Relaxed structures from a DFT study of F on Sb's site in GaAlSb2 (P-4m2)

They can include metastable forms and reference structures, such as a clean host or a free molecule. Learned potentials proposed many of the starting structures, and made any amorphous part.

A periodic cell (Al12FGa12Sb23, charge +2), relaxed in r2SCAN+rVV10 with forces of up to 0.18 eV/Å left:
48
Lattice="-4.3383 -8.6766 -6.1288 4.3383 -8.6766 6.1288 -8.6766 4.3383 6.1288" pbc="T T T"
F -4.349 -6.485 -3.471
Al -2.511 -6.504 -2.955
Al -6.169 -6.494 -2.941
Sb -2.233 -13.015 -1.601
Sb -6.454 -8.689 -1.504
Sb -2.233 -8.717 -1.527
Sb -6.472 -4.31 -1.474
Sb -2.223 -4.289 -1.533
Ga -4.318 -13.02 0.047
Ga -8.688 -4.335 0.018
Ga -4.336 -8.713 0.074
Ga -4.333 -4.283 0.065
Sb 0.03 -10.794 1.535
Sb -8.689 -6.523 1.477
Sb -4.307 -6.496 1.514
Sb -0.018 -6.512 1.503
Sb -8.964 -2.173 1.543
Sb -0.077 -2.216 1.534
Sb -4.296 -10.871 1.57
Sb -4.442 -2.153 1.594
Al -6.535 -10.855 2.997
Al -10.86 -6.488 2.994
Al -6.508 -6.485 3.001
Al -6.701 -2.176 3.046
Al -2.134 -10.84 3.11
Al -2.166 -6.514 3.088
Al -2.246 -2.17 3.099
Sb -6.438 -13.033 4.51
Sb -6.422 -8.685 4.525
Sb 2.081 -8.675 4.52
Sb -6.526 0.004 4.543
Sb -2.142 -8.677 4.64
Sb -6.516 -4.346 4.561
Sb -2.124 -4.346 4.611
Ga -8.685 3.863 5.73
Ga -8.66 -8.221 5.753
Ga -8.683 -4.297 6.057
Ga -4.328 -4.348 6.067
Ga -8.685 -0.035 6.07
Ga -4.358 0.018 6.058
Ga -4.324 -8.694 6.155
Ga 0.009 -8.69 6.189
Sb -4.218 -6.498 7.605
Sb -4.323 -2.165 7.557
Sb 0.312 -6.513 7.669
Al -6.407 -6.521 9.115
Al -1.989 -6.541 9.105
Al -6.471 -2.164 9.099

A periodic cell (Al12FGa12Sb23), relaxed in r2SCAN+rVV10 with forces of up to 0.13 eV/Å left:
48
Lattice="-4.3383 -8.6766 -6.1288 4.3383 -8.6766 6.1288 -8.6766 4.3383 6.1288" pbc="T T T"
F -4.366 -6.479 -3.221
Al -2.221 -10.843 -3.135
Al -2.505 -6.492 -2.958
Al -6.223 -6.49 -2.924
Sb -2.114 -13.043 -1.605
Sb -6.487 -8.7 -1.5
Sb -2.207 -8.723 -1.54
Sb -6.51 -4.288 -1.481
Sb -2.219 -4.27 -1.524
Ga -4.244 -13.038 -0.047
Ga -4.329 -8.707 0.038
Ga -8.757 -4.32 -0.039
Ga -4.358 -4.28 0.053
Sb 0.062 -11.114 1.422
Sb -0.034 -6.511 1.419
Sb -0.039 -1.903 1.425
Sb -4.245 -10.886 1.5
Sb -8.713 -6.499 1.468
Sb -4.343 -6.506 1.52
Sb -8.96 -2.169 1.529
Sb -4.422 -2.127 1.571
Al -6.44 -10.859 2.973
Al -2.056 -10.859 3.03
Al -6.549 -6.518 3.02
Al -2.155 -6.518 3.044
Al -6.69 -2.165 3.038
Al -2.167 -2.147 3.034
Sb -6.547 -12.998 4.531
Sb -6.524 -8.717 4.532
Sb 2.197 -8.661 4.539
Sb -2.126 -8.693 4.591
Sb -6.515 -4.353 4.555
Sb -2.099 -4.337 4.561
Sb -6.527 0.022 4.551
Ga -8.676 -12.471 6.093
Ga -8.651 -9.248 6.1
Ga -4.358 -8.721 6.06
Ga 0.058 -8.671 6.112
Ga -8.679 -4.448 6.084
Ga -4.301 -4.333 6.052
Ga -4.368 -0.009 6.101
Ga -8.69 0.119 6.088
Sb -4.245 -6.525 7.563
Sb -4.328 -2.189 7.606
Sb 0.261 -6.502 7.663
Al -6.443 -6.509 9.102
Al -2.047 -6.502 9.117
Al -6.556 -2.176 9.1

A periodic cell (Al12FGa12Sb23, charge -2), relaxed in r2SCAN+rVV10 with forces of up to 0.26 eV/Å left:
48
Lattice="-4.3383 -8.6766 -6.1288 4.3383 -8.6766 6.1288 -8.6766 4.3383 6.1288" pbc="T T T"
Al -3.117 -6.509 -4.105
F -4.856 -6.533 -3.347
Al -2.186 -10.955 -2.958
Al -6.561 -6.517 -2.802
Sb -2.301 -8.548 -1.797
Sb -2.304 -4.499 -1.821
Sb -6.567 -8.765 -1.432
Sb -6.51 -4.273 -1.441
Sb -1.888 -13.09 -1.342
Ga -0.141 -8.675 -0.135
Ga -0.159 -4.381 -0.139
Ga -4.196 -13.027 -0.019
Ga -4.277 -8.705 -0.044
Ga -8.712 -4.304 -0.004
Ga -4.249 -4.312 -0.043
Ga -12.627 -4.119 0.407
Sb -4.272 -10.854 1.515
Sb 0.084 -10.799 1.507
Sb -8.729 -6.51 1.512
Sb -4.302 -6.502 1.474
Sb 0.04 -6.525 1.478
Sb -8.965 -2.16 1.515
Sb -4.401 -2.174 1.538
Sb 0.01 -2.248 1.513
Al -6.456 -10.85 3.045
Al -2.085 -10.846 3.048
Al -6.495 -6.496 2.988
Al -2.128 -6.513 3.033
Al -6.675 -2.179 3.007
Al -2.178 -2.191 3.05
Al 2.228 -10.773 3.153
Al 2.193 -6.543 3.163
Sb -6.486 -13.042 4.543
Sb -6.434 -8.649 4.531
Sb -2.057 -8.674 4.591
Sb -2.102 -4.356 4.607
Sb -6.534 -4.342 4.562
Sb -6.563 -0.015 4.562
Sb 2.452 -8.653 4.804
Ga -4.268 -8.724 6.07
Ga 0.146 -8.697 6.113
Ga -4.321 -4.361 6.107
Ga -4.432 -0.048 6.175
Ga -8.239 -8.914 6.517
Sb -4.311 -6.542 7.62
Sb 0.129 -6.526 7.656
Sb -4.344 -2.22 7.68
Al -2.108 -6.524 9.138

A periodic cell (Al12FGa12Sb23, charge -4), relaxed in r2SCAN+rVV10 with forces of up to 0.37 eV/Å left:
48
Lattice="-4.3383 -8.6766 -6.1288 4.3383 -8.6766 6.1288 -8.6766 4.3383 6.1288" pbc="T T T"
Al -3.298 -6.487 -4.123
F -5.126 -6.508 -3.509
Al -2.171 -10.866 -2.929
Al -6.721 -6.51 -2.757
Sb -2.197 -8.399 -1.874
Sb -2.229 -4.651 -1.904
Sb -1.937 -13.078 -1.408
Sb -6.552 -8.765 -1.405
Sb -6.521 -4.27 -1.392
Ga -4.183 -8.673 -0.108
Ga -0.176 -8.714 -0.082
Ga -4.162 -4.335 -0.112
Ga -0.219 -4.321 -0.087
Ga -4.204 -13.023 -0.026
Ga -8.699 -4.259 0.095
Ga -12.745 -4.003 0.347
Sb 0.087 -10.901 1.477
Sb -4.245 -10.831 1.489
Sb -4.258 -6.497 1.471
Sb 0.068 -6.517 1.462
Sb -4.285 -2.213 1.518
Sb 0.089 -2.156 1.509
Sb -8.682 -6.509 1.563
Sb -8.916 -2.147 1.658
Al -2.059 -10.878 3.042
Al -6.43 -6.498 3.026
Al -2.081 -6.528 3.037
Al -6.565 -2.18 2.976
Al -2.083 -2.166 3.038
Al 2.179 -10.874 3.149
Al -6.416 -10.84 3.057
Al 2.158 -6.556 3.147
Sb -6.459 -13.022 4.588
Sb -6.414 -8.654 4.573
Sb -2.059 -8.699 4.602
Sb -2.098 -4.351 4.598
Sb -6.531 -4.327 4.588
Sb -6.561 -0.032 4.596
Sb 2.41 -8.695 4.724
Ga -4.247 -8.764 6.139
Ga 0.155 -8.726 6.112
Ga -4.319 -4.357 6.113
Ga -4.42 -0.035 6.198
Ga -8.382 -9.037 6.428
Sb -4.323 -6.539 7.642
Sb 0.048 -6.535 7.647
Sb -4.329 -2.217 7.708
Al -2.138 -6.519 9.19

A periodic cell (Al12FGa12Sb23, charge -3, atomic moments summing to 0.5 μB), relaxed in r2SCAN+rVV10 with forces of up to 0.25 eV/Å left:
48
Lattice="-4.3383 -8.6766 -6.1288 4.3383 -8.6766 6.1288 -8.6766 4.3383 6.1288" pbc="T T T"
Al -3.21 -6.501 -4.124
F -4.991 -6.519 -3.412
Al -2.175 -10.92 -2.95
Al -6.633 -6.509 -2.774
Sb -2.263 -4.563 -1.856
Sb -2.247 -8.489 -1.829
Sb -1.913 -13.088 -1.375
Sb -6.555 -8.764 -1.414
Sb -6.507 -4.264 -1.412
Ga -4.226 -8.692 -0.069
Ga -0.141 -8.694 -0.116
Ga -0.179 -4.361 -0.115
Ga -4.199 -4.317 -0.069
Ga -4.196 -13.024 -0.013
Ga -8.69 -4.277 0.059
Ga -12.69 -4.068 0.374
Sb -4.258 -10.842 1.512
Sb 0.09 -10.844 1.489
Sb -8.697 -6.511 1.539
Sb -4.275 -6.499 1.475
Sb 0.054 -6.527 1.472
Sb -4.326 -2.193 1.537
Sb 0.053 -2.212 1.505
Sb -8.934 -2.151 1.601
Al -2.065 -10.856 3.047
Al -6.456 -6.501 3.011
Al -2.102 -6.52 3.041
Al -6.607 -2.178 2.987
Al -2.117 -2.177 3.049
Al -6.432 -10.848 3.063
Al 2.21 -10.816 3.146
Al 2.181 -6.55 3.152
Sb -6.46 -13.035 4.579
Sb -6.419 -8.652 4.561
Sb -2.052 -8.685 4.603
Sb -2.093 -4.351 4.607
Sb -6.52 -4.333 4.57
Sb -6.556 -0.024 4.579
Sb 2.432 -8.671 4.763
Ga -4.25 -8.746 6.113
Ga 0.157 -8.714 6.117
Ga -4.315 -4.356 6.112
Ga -4.421 -0.041 6.189
Ga -8.323 -8.971 6.474
Sb -4.307 -6.537 7.632
Sb 0.097 -6.531 7.656
Sb -4.329 -2.216 7.698
Al -2.114 -6.519 9.169

A periodic cell (Al12FGa12Sb23, charge -1, atomic moments summing to 0.5 μB), relaxed in r2SCAN+rVV10 with forces of up to 0.24 eV/Å left:
48
Lattice="-4.3383 -8.6766 -6.1288 4.3383 -8.6766 6.1288 -8.6766 4.3383 6.1288" pbc="T T T"
Al -2.225 -10.89 -3.124
F -4.397 -6.479 -3.134
Al -2.514 -6.5 -3.028
Al -6.252 -6.501 -2.949
Sb -2.203 -8.718 -1.572
Sb -2.204 -4.288 -1.567
Sb -2.048 -13.033 -1.547
Sb -6.498 -8.718 -1.525
Sb -6.512 -4.289 -1.509
Ga -4.231 -13.034 -0.061
Ga -8.761 -4.319 -0.069
Ga -4.329 -8.71 0.009
Ga -4.341 -4.287 0.012
Ga 0.037 -16.823 0.188
Ga 0.066 -13.543 0.165
Sb 0.054 -10.991 1.436
Sb -0.035 -2.032 1.432
Sb -4.281 -10.881 1.503
Sb -8.714 -6.495 1.459
Sb -4.34 -6.502 1.491
Sb -0.004 -6.513 1.462
Sb -8.947 -2.162 1.498
Sb -4.414 -2.13 1.534
Al -6.462 -10.857 3.013
Al -2.078 -10.836 3.02
Al -6.537 -6.522 3.007
Al -2.161 -6.518 3.036
Al -6.672 -2.168 3.011
Al -2.17 -2.189 3.024
Sb -6.562 -8.69 4.543
Sb -6.522 -4.346 4.545
Sb -6.53 0.014 4.534
Sb -6.588 -13.011 4.556
Sb -2.144 -8.685 4.591
Sb 2.272 -8.656 4.599
Sb -2.119 -4.351 4.58
Ga -4.383 -8.692 6.043
Ga 0.072 -8.662 6.074
Ga -8.687 -4.399 6.092
Ga -4.322 -4.334 6.072
Ga -4.371 -0.012 6.092
Ga -8.691 0.057 6.091
Sb -4.267 -6.522 7.582
Sb 0.244 -6.507 7.644
Sb -4.331 -2.181 7.615
Al -6.466 -6.459 9.133
Al -2.049 -6.483 9.123
Al -6.526 -2.172 9.16

A periodic cell (Al12FGa12Sb23, charge +1, atomic moments summing to 0.4 μB), relaxed in r2SCAN+rVV10 with forces of up to 0.22 eV/Å left:
48
Lattice="-4.3383 -8.6766 -6.1288 4.3383 -8.6766 6.1288 -8.6766 4.3383 6.1288" pbc="T T T"
F -4.367 -6.487 -3.404
Al -6.191 -6.499 -2.959
Al -2.506 -6.503 -3.007
Sb -2.189 -13.024 -1.591
Sb -6.472 -8.695 -1.508
Sb -2.225 -8.707 -1.543
Sb -6.48 -4.312 -1.486
Sb -2.222 -4.3 -1.541
Ga -4.297 -13.035 0.014
Ga -8.707 -4.332 -0.017
Ga -4.334 -8.713 0.053
Ga -4.337 -4.288 0.057
Sb -4.282 -10.879 1.544
Sb 0.043 -10.867 1.51
Sb -8.7 -6.511 1.476
Sb -4.327 -6.505 1.518
Sb -0.026 -6.512 1.482
Sb -8.941 -2.175 1.529
Sb -0.054 -2.143 1.493
Sb -4.423 -2.145 1.582
Al -6.496 -10.863 3.01
Al -10.871 -6.499 3.005
Al -6.529 -6.494 3.015
Al -6.683 -2.175 3.04
Al -2.112 -10.842 3.087
Al -2.168 -6.516 3.074
Al -2.206 -2.175 3.078
Sb -6.492 -13.03 4.537
Sb -6.458 -8.688 4.534
Sb 2.133 -8.674 4.547
Sb -6.528 0.005 4.549
Sb -2.14 -8.679 4.628
Sb -6.517 -4.347 4.567
Sb -2.129 -4.349 4.605
Ga -8.655 -8.553 5.951
Ga -4.336 -8.698 6.123
Ga -8.689 -4.335 6.065
Ga -4.326 -4.34 6.081
Ga -8.693 0.001 6.073
Ga -4.363 0.006 6.079
Ga 0.027 -8.68 6.16
Sb -4.235 -6.51 7.603
Sb -4.324 -2.169 7.595
Sb 0.277 -6.512 7.677
Al -6.417 -6.511 9.135
Al -2.019 -6.526 9.123
Al -6.505 -2.175 9.12
Ga -4.342 -4.398 12.12

A periodic cell (Al12FGa12Sb23, charge +1, atomic moments summing to 0.4 μB), relaxed in r2SCAN+rVV10 with forces of up to 0.20 eV/Å left:
48
Lattice="-4.3383 -8.6766 -6.1288 4.3383 -8.6766 6.1288 -8.6766 4.3383 6.1288" pbc="T T T"
F -4.383 -6.441 -3.451
Al -2.236 -10.82 -3.149
Al -6.203 -6.481 -2.985
Al -2.531 -6.491 -3.011
Sb -2.243 -13.01 -1.612
Sb -2.254 -8.695 -1.553
Sb -2.238 -4.286 -1.554
Sb -6.487 -8.672 -1.527
Sb -6.5 -4.304 -1.496
Ga -4.335 -13.013 0.022
Ga -4.36 -8.69 0.046
Ga -8.738 -4.311 -0.039
Ga -4.352 -4.261 0.041
Sb -4.317 -10.852 1.543
Sb 0.021 -10.821 1.527
Sb -8.729 -6.488 1.462
Sb -4.343 -6.476 1.503
Sb -0.048 -6.491 1.481
Sb -8.963 -2.161 1.523
Sb -0.083 -2.119 1.459
Sb -4.437 -2.123 1.573
Al -6.533 -10.863 3.009
Al -6.549 -6.467 2.99
Al -6.7 -2.153 3.026
Al -2.152 -10.829 3.088
Al -2.194 -6.501 3.072
Al -2.214 -2.158 3.064
Sb -6.542 -13.017 4.545
Sb -6.465 -8.666 4.512
Sb -6.554 0.025 4.538
Sb -2.166 -8.664 4.625
Sb 2.142 -8.663 4.554
Sb -6.542 -4.325 4.554
Sb -2.155 -4.329 4.596
Ga -8.686 -8.361 5.838
Ga -8.698 -12.937 6.083
Ga -4.357 -8.678 6.129
Ga 0.018 -8.664 6.138
Ga -8.715 -4.303 6.053
Ga -4.353 -4.317 6.071
Ga -8.714 0.018 6.07
Ga -4.384 0.034 6.059
Sb -4.252 -6.484 7.595
Sb -4.349 -2.142 7.579
Sb 0.253 -6.499 7.665
Al -6.422 -6.488 9.136
Al -2.039 -6.499 9.121
Al -6.523 -2.179 9.113

A periodic cell (Al12FGa12Sb23), relaxed in r2SCAN+rVV10 with forces of up to 0.25 eV/Å left:
48
Lattice="-4.3383 -8.6766 -6.1288 4.3383 -8.6766 6.1288 -8.6766 4.3383 6.1288" pbc="T T T"
Al -2.887 -6.23 -3.603
F -4.741 -6.682 -3.398
Al -2.154 -10.873 -2.988
Al -6.472 -6.544 -2.858
Sb -2.309 -8.486 -1.795
Sb -2.325 -4.326 -1.702
Sb -6.537 -4.285 -1.492
Sb -1.918 -13.043 -1.374
Sb -6.579 -8.745 -1.439
Ga -0.115 -4.374 -0.151
Ga -4.306 -8.68 -0.051
Ga -4.216 -13.014 -0.041
Ga -8.712 -4.297 0.034
Ga -4.352 -4.313 -0.001
Sb 0.014 -10.85 1.391
Sb -4.278 -10.841 1.482
Sb -8.725 -6.504 1.501
Sb -4.343 -6.507 1.489
Sb -0.018 -6.512 1.457
Sb -4.427 -2.165 1.536
Sb -8.933 -2.125 1.524
Sb -0.027 -2.23 1.551
Al -6.479 -10.782 2.989
Al -2.099 -10.842 3.021
Al -6.53 -6.487 3.016
Al -2.169 -6.494 3.032
Al -6.673 -2.152 3.012
Al 2.156 -6.422 3.062
Al -2.242 -2.17 3.069
Sb -6.456 -12.983 4.515
Sb -6.535 -4.315 4.546
Sb -6.556 0.022 4.545
Sb -2.106 -8.67 4.562
Sb -6.476 -8.648 4.556
Sb 2.136 -8.632 4.584
Sb -2.111 -4.344 4.596
Ga -8.802 -4.302 5.946
Ga -8.646 4.008 5.873
Ga -4.294 -8.71 6.049
Ga -4.335 -4.334 6.076
Ga 0.006 -8.684 6.155
Ga -4.439 -0.024 6.154
Ga -8.282 -9.035 6.507
Sb -4.303 -6.517 7.579
Sb -4.362 -2.199 7.643
Sb 0.152 -6.5 7.652
Al -2.108 -6.507 9.11
Al -6.514 -6.439 9.104

A periodic cell (Al12FGa12Sb23), relaxed in r2SCAN+rVV10 with forces of up to 0.29 eV/Å left:
48
Lattice="-4.3383 -8.6766 -6.1288 4.3383 -8.6766 6.1288 -8.6766 4.3383 6.1288" pbc="T T T"
Al -2.846 -6.698 -3.528
F -4.673 -6.305 -3.358
Al -6.428 -6.456 -2.847
Sb -2.28 -8.675 -1.677
Sb -2.27 -4.489 -1.742
Sb -2.129 -13.077 -1.536
Sb -6.508 -8.718 -1.494
Sb -6.501 -4.263 -1.419
Ga -4.28 -13.04 0.02
Ga -4.322 -8.691 0.004
Ga -8.704 -4.297 0.007
Ga -4.263 -4.299 -0.008
Ga -12.666 -3.939 0.37
Sb 0 -2.157 1.412
Sb -4.257 -10.857 1.508
Sb -8.688 -6.517 1.484
Sb -4.305 -6.503 1.502
Sb 0.014 -6.524 1.483
Sb -4.355 -2.16 1.541
Sb 0.087 -10.825 1.56
Sb -8.909 -2.178 1.567
Al -6.45 -10.902 3.015
Al -10.876 -6.57 3.011
Al -6.506 -6.51 3.004
Al -6.614 -2.194 3.01
Al -2.13 -2.168 3.03
Al -2.11 -10.844 3.081
Al -2.142 -6.519 3.058
Sb -6.383 -8.711 4.533
Sb -6.489 -13.034 4.581
Sb -2.071 -8.672 4.617
Sb -6.495 -4.359 4.56
Sb -2.1 -4.338 4.581
Sb -6.52 -0.029 4.554
Sb 2.427 -8.657 4.769
Ga -8.567 -8.508 5.973
Ga -8.732 -4.323 5.994
Ga -8.766 -0.041 5.979
Ga -4.254 -8.727 6.142
Ga 0.143 -8.686 6.118
Ga -4.293 -4.352 6.087
Ga -4.374 -0.03 6.123
Sb -4.251 -6.522 7.618
Sb -4.317 -2.202 7.634
Sb 0.182 -6.522 7.682
Al -2.071 -6.523 9.166
Al -6.478 -2.271 9.196
Al -6.376 -6.478 9.257

A periodic cell (Al12FGa12Sb23, charge -1, atomic moments summing to 0.5 μB), relaxed in r2SCAN+rVV10 with forces of up to 0.21 eV/Å left:
48
Lattice="-4.3383 -8.6766 -6.1288 4.3383 -8.6766 6.1288 -8.6766 4.3383 6.1288" pbc="T T T"
Al -3.036 -6.5 -3.984
F -4.81 -6.502 -3.316
Al -2.164 -10.924 -3.027
Al -6.539 -6.495 -2.84
Sb -2.292 -8.533 -1.824
Sb -2.297 -4.467 -1.831
Sb -6.559 -8.742 -1.473
Sb -6.513 -4.252 -1.478
Sb -1.906 -13.069 -1.388
Ga -4.286 -8.669 -0.08
Ga -4.268 -4.3 -0.076
Ga -4.202 -13.013 -0.05
Ga -8.696 -4.274 -0.022
Ga -12.666 -4.086 0.319
Sb -4.25 -10.829 1.462
Sb 0.089 -10.799 1.472
Sb -8.702 -6.49 1.477
Sb -4.31 -6.486 1.454
Sb 0.039 -6.504 1.462
Sb -4.378 -2.161 1.501
Sb 0.019 -2.219 1.473
Sb -8.932 -2.134 1.504
Al -6.429 -10.831 2.999
Al -2.081 -10.823 3.016
Al -6.496 -6.484 2.979
Al -2.135 -6.495 3.006
Al -6.642 -2.162 2.971
Al -2.166 -2.17 3.017
Sb -6.47 -13.008 4.53
Sb -6.417 -8.652 4.522
Sb -6.509 -4.319 4.531
Sb -6.534 0.003 4.529
Sb -2.049 -8.653 4.563
Sb -2.088 -4.338 4.568
Sb 2.427 -8.628 4.764
Ga -8.783 -4.302 5.942
Ga -8.802 -0.036 5.932
Ga -4.249 -8.705 6.05
Ga 0.138 -8.679 6.092
Ga -4.3 -4.331 6.068
Ga -4.409 -0.028 6.142
Ga -8.289 -8.927 6.43
Sb -4.288 -6.512 7.585
Sb 0.138 -6.503 7.634
Sb -4.324 -2.198 7.646
Al -2.099 -6.501 9.116
Al -6.432 -6.419 9.219
Al -6.468 -2.183 9.237

A periodic cell (Al12FGa12Sb23, charge -1, atomic moments summing to 0.5 μB), relaxed in r2SCAN+rVV10 with forces of up to 0.29 eV/Å left:
48
Lattice="-4.3383 -8.6766 -6.1288 4.3383 -8.6766 6.1288 -8.6766 4.3383 6.1288" pbc="T T T"
F -3.733 -6.439 -3.499
Al -2.068 -6.524 -2.889
Sb -6.375 -8.49 -1.855
Sb -6.412 -4.506 -1.841
Sb -2.222 -12.966 -1.56
Sb -2.131 -8.739 -1.461
Sb -2.114 -4.283 -1.472
Ga -8.532 -8.623 -0.191
Ga -8.637 -4.395 -0.211
Ga -4.417 -8.705 -0.07
Ga -4.412 -4.35 -0.078
Ga -0.321 -17.04 0.314
Ga -0.354 -13.275 0.319
Sb -8.653 -6.509 1.429
Sb -8.728 -2.229 1.449
Sb -4.366 -2.146 1.43
Sb -4.399 -10.852 1.508
Sb 0 -10.864 1.544
Sb -4.412 -6.538 1.488
Sb -0.001 -6.485 1.503
Sb -0.008 -2.11 1.514
Al -1.319 -15.13 2.174
Al -2.192 -10.823 3.042
Al -10.821 -6.471 2.997
Al -2.222 -6.504 3.002
Al -6.533 -2.167 2.986
Al -2.194 -2.163 3.027
Al -6.551 -10.837 3.11
Al -6.573 -6.587 3.104
Sb -6.462 0.014 4.532
Sb -2.292 -8.654 4.585
Sb 2.116 -8.613 4.567
Sb -6.509 -4.342 4.555
Sb -2.235 -4.34 4.56
Sb -6.703 -12.96 4.725
Sb -6.766 -8.731 4.76
Ga -4.473 -8.677 6.116
Ga -0.095 -8.586 6.076
Ga -8.624 -4.356 6.137
Ga -0.074 -4.358 6.086
Ga -4.366 -4.331 6.122
Ga -8.596 0.056 6.12
Sb -4.306 -2.105 7.56
Sb -4.304 -6.501 7.653
Sb 0.187 -6.469 7.661
Al -6.492 -2.104 9.138
Al -6.485 -6.486 9.195
Al -2.093 -6.422 9.202

A periodic cell (Al12FGa12Sb23, charge -2), relaxed in r2SCAN+rVV10 with forces of up to 0.31 eV/Å left:
48
Lattice="-4.3383 -8.6766 -6.1288 4.3383 -8.6766 6.1288 -8.6766 4.3383 6.1288" pbc="T T T"
F -5.448 -7.004 -4.249
Al -2.275 -10.942 -3.17
Al -6.693 -6.678 -3.065
Sb -2.137 -4.408 -1.67
Sb -2.183 -13.095 -1.62
Sb -2.171 -8.783 -1.591
Sb -6.474 -4.436 -1.624
Sb -6.547 -8.806 -1.509
Ga -8.675 -4.333 -0.097
Ga -4.278 -4.347 -0.107
Ga -4.332 -8.704 -0.04
Ga -0.04 -4.314 0.024
Sb -0.008 -2 1.336
Sb 0.026 -11.022 1.426
Sb -4.303 -6.501 1.441
Sb -4.328 -10.888 1.472
Sb 0 -6.581 1.453
Sb -8.68 -6.487 1.5
Sb -8.534 -2.184 1.489
Sb -4.269 -2.186 1.468
Al -10.777 -2.316 2.935
Al -2.138 -10.925 2.981
Al -2.15 -6.58 3.02
Al -6.465 -6.41 2.975
Al -2.054 -2.256 2.981
Al -6.402 -2.103 3.046
Al -6.455 -10.843 3.077
Al 2.113 -10.787 3.081
Al 2.117 -6.675 3.077
Sb -6.421 -8.573 4.484
Sb -2.149 -8.753 4.554
Sb -2.158 -4.402 4.554
Sb -6.489 -4.286 4.579
Sb -6.515 0.061 4.614
Sb 2.344 -8.707 4.745
Sb -6.722 -12.786 4.882
Ga -8.63 -8.889 5.944
Ga -4.306 -8.668 6.114
Ga 0.048 -8.686 6.055
Ga -8.693 -4.444 6.09
Ga 0.02 -4.391 6.092
Ga -4.311 -4.34 6.12
Ga -4.359 -0.03 6.174
Ga -7.943 -10.983 7.048
Sb -4.362 -6.49 7.674
Sb -0.176 -6.512 7.684
Sb -4.343 -2.198 7.688
Al -2.289 -6.319 9.363

A periodic cell (Al12FGa12Sb23, charge -1, atomic moments summing to 0.5 μB), relaxed in r2SCAN+rVV10 with forces of up to 0.24 eV/Å left:
48
Lattice="-4.3383 -8.6766 -6.1288 4.3383 -8.6766 6.1288 -8.6766 4.3383 6.1288" pbc="T T T"
Al -3.097 -6.511 -4.068
F -4.843 -6.53 -3.334
Al -2.172 -10.938 -2.987
Al -6.553 -6.517 -2.799
Sb -2.295 -8.546 -1.79
Sb -2.308 -4.491 -1.795
Sb -1.91 -13.086 -1.355
Sb -6.564 -8.761 -1.428
Sb -6.514 -4.272 -1.439
Ga -0.118 -8.66 -0.152
Ga -0.145 -4.388 -0.154
Ga -4.205 -13.033 -0.014
Ga -4.282 -8.698 -0.043
Ga -8.707 -4.3 0.004
Ga -4.269 -4.321 -0.032
Ga -12.68 -4.12 0.326
Sb -4.256 -10.854 1.504
Sb 0.083 -10.814 1.51
Sb -8.717 -6.512 1.51
Sb -4.313 -6.512 1.491
Sb 0.031 -6.524 1.499
Sb -8.958 -2.163 1.534
Sb -4.393 -2.178 1.541
Sb 0.01 -2.232 1.513
Al -6.44 -10.85 3.03
Al -6.505 -6.499 3.003
Al -2.14 -6.512 3.045
Al -6.664 -2.182 3.006
Al -2.086 -10.845 3.054
Al 2.199 -6.54 3.142
Al -2.177 -2.186 3.057
Sb -6.422 -8.666 4.545
Sb -6.478 -13.034 4.551
Sb -2.058 -8.674 4.599
Sb -2.097 -4.355 4.61
Sb -6.52 -4.341 4.567
Sb -6.553 -0.018 4.567
Sb 2.417 -8.651 4.796
Ga -4.259 -8.737 6.082
Ga 0.13 -8.697 6.128
Ga -4.313 -4.355 6.108
Ga -4.426 -0.051 6.175
Ga -8.299 -8.915 6.443
Sb -4.301 -6.542 7.617
Sb 0.127 -6.522 7.672
Sb -4.335 -2.219 7.681
Al -2.113 -6.529 9.144
Al -6.438 -6.445 9.257
